Calculated properties

- PbZnS2 (space group Cm), +1.5% biaxial strain parallel to (010), zero out-of-plane strain: TASK calculated band gap 2.07 eV
- InAlPAs (space group R3m), +2% biaxial strain in the (10-10) plane, other dimensions held: HSE06@PBE calculated band gap 1.15 eV
- Zr2S3Se (space group P3m1): vdW-DF-cx calculated band gap 0.49 eV
- marshite (CuI): HSE calculated band gap 2.06 eV [experimental value: band gap 2.95 eV (298 K)]